Calculated properties

Within PBE0-D3(BJ), gaseous Mo(NEtMe)6 is found to have a dipole moment of 0.08 D, a HOMO energy of -5.40 eV, a computed HOMO-LUMO gap of 3.70 eV, a zero-point energy of 1753.8 kJ/mol, a standard entropy at 298 K of 851 J/(mol K) and a harmonic wavenumber of the strongest infrared band of 2963 cm-1.

gaseous ZrF(OH) (name: fluoro(hydroxo)zirconium) was studied in ωB97M-V without VV10//ωB97X-D3(BJ) (remark: a ground state's spin is unsure), where its dipole moment equals 2.02 D.

gaseous Bi(iPr)3 was studied in PBE0-D3(BJ), where its dipole moment equals 0.46 D, its HOMO energy equals -6.10 eV, its computed HOMO-LUMO gap equals 5.89 eV, its zero-point energy equals 732.8 kJ/mol, its standard entropy at 298 K equals 526 J/(mol K) and its harmonic wavenumber of the strongest infrared band equals 3014 cm-1.

Within ωB97X-D3(BJ), gaseous Pt(HCOO)(CH3)2Cp is found to have a dipole moment of 4.18 D.

gaseous ZnCl2(OH2) (name: aquadichlorozinc) was studied in ωB97M-V without VV10//ωB97X-D3(BJ), where its dipole moment equals 4.71 D.

Within ωB97X-D3(BJ), gaseous MoH(SiH3)I4 (remark: a species has a lower, rearranged form) is found to have a dipole moment of 1.15 D.

Within ωB97M-V without VV10//ωB97X-D3(BJ), gaseous MoFCl2 (name: dichlorofluoromolybdenum) is found to have a dipole moment of 0.08 D.

gaseous Si(NMe2)3(dmp) (dmp: 3-dimethylaminopropyl) was studied in PBE0-D3(BJ), where its dipole moment equals 0.46 D, its HOMO energy equals -5.68 eV, its computed HOMO-LUMO gap equals 5.43 eV, its zero-point energy equals 1095.9 kJ/mol, its standard entropy at 298 K equals 649 J/(mol K) and its harmonic wavenumber of the strongest infrared band equals 2973 cm-1.

gaseous [GaMe2(OAc)]2 was studied in PBE0-D3(BJ), where its dipole moment equals 0.01 D, its HOMO energy equals -7.43 eV, its computed HOMO-LUMO gap equals 6.98 eV, its zero-point energy equals 653.2 kJ/mol, its standard entropy at 298 K equals 654 J/(mol K) and its harmonic wavenumber of the strongest infrared band equals 1663 cm-1.

Within scalar-relativistic r2SCAN, an isolated neutral Ca–Cd atom pair (lowest state found, positive when the dipole vector (− to +) points toward Cd) is found to have a dipole moment (3.25 Å apart) of 0.18 D.

Within scalar-relativistic r2SCAN, an isolated neutral Fe–Au atom pair (lowest state found, positive when the dipole vector (− to +) points toward Au) is found to have a dipole moment (1.4 Å apart) of 0.43 D, a dipole moment (1.5 Å apart) of 0.30 D, a dipole moment (1.6 Å apart) of 0.19 D, a dipole moment (1.8 Å apart) of -0.15 D, a dipole moment (2 Å apart) of -0.58 D and a dipole moment (2.2 Å apart) of -1.09 D.

Within PBE0-D3(BJ), gaseous ScCp2(OtBu) is found to have a dipole moment of 0.18 D, a HOMO energy of -5.97 eV, a computed HOMO-LUMO gap of 4.72 eV, a zero-point energy of 770.9 kJ/mol, a standard entropy at 298 K of 550 J/(mol K) and a harmonic wavenumber of the strongest infrared band of 1246 cm-1.

gaseous Ir(N2) (name: (dinitrogen)iridium) was studied in ωB97M-V without VV10//ωB97X-D3(BJ), where its dipole moment equals 1.78 D.

Within rev-vdW-DF2, gaseous Pt(C8H8F6NO2)2 (C8H8F6NO2 has SMILES COCCN=C(C=C([O-])C(F)(F)F)C(F)(F)F) (from the crystal with space group P-1, 2 formula units per primitive cell, hypothetical packing copied from the Pd analogue, an ordered model of a disordered crystal) is found to have a dipole moment of 2.82 D, a mean Pt-O bond length of 1.993 Å and a mean Pt-N bond length of 2.039 Å.

gaseous ZnCl2 (from the crystal with space group P21/c, 12 formula units per primitive cell) was studied in rev-vdW-DF2, where its dipole moment equals 0.00 D and its lowest harmonic wavenumber equals 107 cm-1.

Within ωB97X-D3(BJ), gaseous Mo((CH3)3CN)2(N(CH3)2)(SiH3) is found to have a dipole moment of 2.65 D.

Within scalar-relativistic r2SCAN, an isolated neutral Mn–Ga atom pair (lowest state found, positive when the dipole vector (− to +) points toward Ga) is found to have a dipole moment (1.2 Å apart) of -2.55 D, a dipole moment (1.3 Å apart) of -0.24 D, a dipole moment (1.4 Å apart) of -0.38 D, a dipole moment (1.5 Å apart) of -0.54 D, a dipole moment (1.6 Å apart) of -0.71 D and a dipole moment (1.8 Å apart) of -1.01 D.

Within ωB97M-V without VV10//ωB97X-D3(BJ), gaseous GeCpCl3 (name: trichloro(cyclopentadienyl)germane) is found to have a dipole moment of 2.55 D.

Within ωB97X-D3(BJ), gaseous Mo(HCOO)(CO)2(NO) is found to have a dipole moment of 1.99 D.

gaseous Zr(NiPr2)4 was studied in PBE0-D3(BJ), where its dipole moment equals 0.54 D, its HOMO energy equals -5.45 eV, its computed HOMO-LUMO gap equals 5.14 eV, its zero-point energy equals 2048.7 kJ/mol, its standard entropy at 298 K equals 947 J/(mol K) and its harmonic wavenumber of the strongest infrared band equals 3053 cm-1.

Within scalar-relativistic r2SCAN, an isolated neutral C–Ti atom pair (lowest state found, positive when the dipole vector (− to +) points toward Ti) is found to have a dipole moment (0.35 Å apart) of 1.79 D, a dipole moment (0.4 Å apart) of 1.01 D, a dipole moment (0.45 Å apart) of 0.40 D, a dipole moment (0.5 Å apart) of 0.20 D, a dipole moment (0.6 Å apart) of -3.15 D and a dipole moment (0.7 Å apart) of -3.08 D.

an isolated neutral Ta–Pt atom pair (lowest state found, positive when the dipole vector (− to +) points toward Pt) was studied in scalar-relativistic r2SCAN, where its dipole moment (1 Å apart) equals -1.88 D, its dipole moment (1.1 Å apart) equals -2.02 D, its dipole moment (1.2 Å apart) equals -1.43 D, its dipole moment (1.3 Å apart) equals -1.62 D, its dipole moment (1.4 Å apart) equals -0.52 D and its dipole moment (1.5 Å apart) equals 0.11 D.

an isolated neutral Ag–La atom pair (lowest state found, positive when the dipole vector (− to +) points toward La) was studied in scalar-relativistic r2SCAN, where its dipole moment (0.35 Å apart) equals 5.57 D, its dipole moment (0.4 Å apart) equals 4.55 D, its dipole moment (0.45 Å apart) equals 2.30 D, its dipole moment (0.5 Å apart) equals 1.81 D, its dipole moment (0.6 Å apart) equals -0.51 D and its dipole moment (0.7 Å apart) equals 3.35 D.

gaseous BeO (name: beryllium monoxide) was studied in ωB97M-V without VV10//ωB97X-D3(BJ), where its dipole moment equals 6.60 D.